Computed values

According to vdW-DF-C09, PdIrYLa [F-43m] (remark: doubtful: it includes the strain energy of another functional's geometry) has an E_f of -0.74 eV per atom.